* HgNaCsF6 (space group #149): GGA-PBEsol (remark: without LO-TO splitting) highest-frequency Γ mode without LO–TO splitting 441 cm^-1
* Sn2BaF6 (space group #71): OFR2 calculated band gap 3.41 eV
* In3CuP2Se2 (space group #115): r²SCAN formation energy -0.46 eV/atom
* beta-strontium aluminate (space group #182): GGA-PBEsol (remark: doubtful) directionally averaged hole effective mass (harmonic mean) 2.009 m₀
* ScCu2O4 (space group I41/a): vdW-DF2 magnetic moment 0.00 Bohr magnetons per atom
* BAl4As4Sb (space group I-4m2), +1.5% shear strain between [100] and [001]: GGA-PBEsol strain energy 0.747 meV/atom, shearing stress 0.725 GPa
* AuLiH2 (space group #166): GGA-PBEsol electron effective mass m* 0.08 m₀
* CuLi4NBrCl (space group #44), +0.5% biaxial strain in the (010) plane: r²SCAN strain energy 0.296 meV/atom, mean in-plane normal stress in the tension-positive convention 0.572 GPa
* Mg4TeSe3 (space group #186): PBEsol+D3 electron effective mass m* 0.18 m₀
* AlB4N5 (space group #119): HSE calculated band gap 4.72 eV
* Ti4RuCu (space group P4/mmm): HSE compression modulus 151 GPa
* SrCuSn2Si (space group I4mm): MS1 mean atomic volume 22.9 Å^3/atom
* Sn2Pb2CGe3 (space group Pmm2): r²SCAN lowest ω_opt(Γ) (< 0 if imaginary) 33.46 cm^-1
* Ba3BSbO3 (space group #194): r²SCAN formation energy -2.54 eV/atom
* Cu3ReV4As4 (space group #107): PET-MAD-S 1.6 (machine-learned potential) formation energy -0.25 eV/atom
* TaLi3Se3S (space group #8): N12 calculated lowest direct bandgap 2.465 eV